DFT results

DD-r²SCAN run on diamond-cubic Ge, C(Ge)–S(Ge) pair, total magnetic moment 1 μB for q = +1 and 0 μB for q = 0 finished: ΔQ (+1/0) = 1.33 amu^½ Å, largest single-atom relaxation between charge states +1 and 0 = 0.06 Å
DD-r²SCAN run on wurtzite AlN, O(i) defect, total magnetization (μB): 1 for q = -1, 0 for q = -2, metastable minimum for q = -2 (remark: one charge is never the lowest (negative U)) finished: ΔQ (-1/-2) = 3.53 amu^½ Å, largest single-atom relaxation between charge states -1 and -2 = 0.66 Å
HISS run on α-quartz SiO2 in P3221, C on O's site next to interstitial K, net spin 1 μB at charge +2 and 2 μB at charge +1, in a metastable form at charge +1 (remark: it has rearranged away from the named sites) finished: ΔQ (+2/+1) = 8.89 amu^½ Å, largest single-atom relaxation between charge states +2 and +1 = 0.78 Å
HISS run on α-Al2O3, N(O)–V(O) pair, total magnetization (μB): 0 for q = +3, 1 for q = +2, metastable minimum for q = +3 finished: ΔQ (+3/+2) = 4.09 amu^½ Å, largest single-atom relaxation between charge states +3 and +2 = 0.65 Å
DD-r²SCAN run on InGaZnO4 (indium gallium zinc oxide) in P2/m, Sn(In)–O(i) pair, cations ordered, In site, first shell of 6 O with mean distance 2.19 Å, m_tot = 1 μB at q = 0 and 0 μB at q = -1 (remark: one charge is never the lowest (negative U); it has rearranged away from the named sites; the pair isn't bound at some charges) finished: ΔQ (0/-1) = 7.66 amu^½ Å, largest single-atom relaxation between charge states 0 and -1 = 1.08 Å
DD-r²SCAN run on diamond cubic Si, Ga(Si)–Sn(Si) pair, total magnetic moment 1 μB for q = 0 and 0 μB for q = -1 (remark: the pair isn't bound at some charges) finished: ΔQ (0/-1) = 1.23 amu^½ Å, largest single-atom relaxation between charge states 0 and -1 = 0.07 Å
r2SCAN run on HfZrO4 (hafnium zirconium oxide) in Pc, Sc(Hf)–H(i) pair, total magnetization (μB): 1 for q = +1, 0 for q = 0, metastable minimum for q = +1 (remark: one charge would lose its carrier to a band) finished: ΔQ (+1/0) = 2.16 amu^½ Å, largest single-atom relaxation between charge states +1 and 0 = 0.14 Å
HISS run on wurtzite ZnO in P63mc, S(O) defect, total magnetic moment 0 μB for q = +2 and 1 μB for q = +1 (remark: one charge is never the lowest (negative U)) finished: ΔQ (+2/+1) = 9.38 amu^½ Å, largest single-atom relaxation between charge states +2 and +1 = 1.12 Å
r2SCAN run on c-BN, V(B) defect, total magnetization (μB): 2 for q = +1, 3 for q = 0, metastable minimum for q = +1 (remark: may be a broken-symmetry spin state; one charge would lose its carrier to a band) finished: ΔQ (+1/0) = 0.30 amu^½ Å, largest single-atom relaxation between charge states +1 and 0 = 0.03 Å
r2SCAN run on beta-Si3N4 in P63/m, C(Si)–Ti(Si) pair, total magnetization (μB): 1 for q = -1, 0 for q = -2, metastable minimum for q = -1 (remark: the spin is unsure) finished: ΔQ (-1/-2) = 2.01 amu^½ Å, largest single-atom relaxation between charge states -1 and -2 = 0.34 Å
HSE06 run on interstitial-type H defect near the boundary of non-crystalline HfO2 on non-crystalline SiO2, 0.1 Å from interface 1 in a-HfO2, bonded to 1 O for q = +1 and to 1 Si for q = -1 (remark: one site in one model; includes a wider rearrangement of the stack; not converged with the cell's size; this method missed its lab check; includes rebonding) finished: ΔQ (+1/-1) = 16.3 amu^½ Å
HSE06 run on Si2N2O in Cmc21, Cu(Si) defect, total magnetic moment 1 μB for q = -2 and 0 μB for q = -3 finished: ΔQ (-2/-3) = 2.20 amu^½ Å, largest single-atom relaxation between charge states -2 and -3 = 0.25 Å
HISS run on monoclinic HfO2 in P21/c, Ti on Hf's site next to interstitial H, net spin 0 μB at charge -1 and 1 μB at charge -2, in a metastable form at charge -2 (remark: one charge is never the lowest (negative U); the pair isn't bound at some charges) finished: ΔQ (-1/-2) = 4.44 amu^½ Å, largest single-atom relaxation between charge states -1 and -2 = 1.18 Å
HISS run on zincblende SiC, Sc(Si) defect, total magnetic moment 1 μB for q = 0 and 0 μB for q = -1 finished: ΔQ (0/-1) = 1.19 amu^½ Å, largest single-atom relaxation between charge states 0 and -1 = 0.16 Å
HSE06 run on cubic In2O3, V(In)–F(i) pair, indium site having 6 oxygen neighbours, mean distance 2.19 Å, excess of spin-up over spin-down worth 1 μB at charge -1 and 0 μB at charge -2 (remark: one charge is never the lowest (negative U); the same atoms are lower as another defect; it has rearranged away from the named sites) finished: ΔQ (-1/-2) = 13.51 amu^½ Å, largest single-atom relaxation between charge states -1 and -2 = 2.15 Å
HISS run on 2H-WS2 in P63/mmc, V(W) defect, total magnetic moment 2 μB for q = -2 and 1 μB for q = -3 (remark: the spin is unsure; an unsure charge correction) finished: ΔQ (-2/-3) = 1.03 amu^½ Å, largest single-atom relaxation between charge states -2 and -3 = 0.04 Å
HSE06 run on interstitial C near the interface of Al2O3 on 4H-SiC(0001), 3.1 Å into the amorphous Al2O3 from interface 1, the Si face, (0001), of 4H-SiC against Al2O3, bonded to 1 Al + 2 O at charge +2, bonded to 4 Al at charge -4 (remark: one site in one model; its depth differs with its charge; this method missed its lab check; includes rebonding) finished: ΔQ (+2/0) = 10.1 amu^½ Å
HSE06 run on wurtzite GaN in P63mc, P on N's site next to a vacancy of N, net spin 0 μB at charge +1 and 1 μB at charge 0, in a metastable form at charge +1 finished: ΔQ (+1/0) = 3.00 amu^½ Å, largest single-atom relaxation between charge states +1 and 0 = 0.19 Å
r2SCAN run on rutile GeO2 in P42/mnm, Zn(Ge) defect, total magnetic moment 1 μB for q = -1 and 0 μB for q = -2 finished: ΔQ (-1/-2) = 0.85 amu^½ Å, largest single-atom relaxation between charge states -1 and -2 = 0.05 Å
HSE06 run on hexagonal La2O3, Co(La) defect, total magnetic moment 4 μB for q = 0 and 3 μB for q = -1 finished: ΔQ (0/-1) = 2.47 amu^½ Å, largest single-atom relaxation between charge states 0 and -1 = 0.16 Å
HSE06 run on interstitial-type O defect near the boundary of non-crystalline HfO2 on non-crystalline In3GaZn2O8, 1.0 Å deep in amorphous HfO2 measured from interface 1, +2 state with 2 Hf, 1 O and 1 Zn neighbours, -2 state with 1 Hf, 1 In and 1 Zn neighbours (remark: one site in one model; this method missed its lab check; includes rebonding) finished: ΔQ (0/-2) = 14.6 amu^½ Å
DD-r²SCAN run on zircon (ZrSiO4), Al(Si) defect, total magnetic moment 1 μB for q = 0 and 0 μB for q = -1 (remark: the same atoms are lower as another defect) finished: ΔQ (0/-1) = 2.52 amu^½ Å, largest single-atom relaxation between charge states 0 and -1 = 0.19 Å
HISS run on diamond (C), Mg(C) defect, total magnetic moment 3 μB for q = +1 and 2 μB for q = 0 finished: ΔQ (+1/0) = 0.54 amu^½ Å, largest single-atom relaxation between charge states +1 and 0 = 0.07 Å
r2SCAN run on β-Ga2O3 in C2/m, Se on O's site, on the O site with 3 Ga neighbours at a mean 1.91 Å, net spin 1 μB at charge +1 and 0 μB at charge 0 (remark: one charge is never the lowest (negative U)) finished: ΔQ (+1/0) = 2.82 amu^½ Å, largest single-atom relaxation between charge states +1 and 0 = 0.20 Å
DD-r²SCAN run on tetragonal rutile SnO2, Hg(Sn) defect, total magnetic moment 2 μB for q = 0 and 1 μB for q = -1 finished: ΔQ (0/-1) = 1.58 amu^½ Å, largest single-atom relaxation between charge states 0 and -1 = 0.16 Å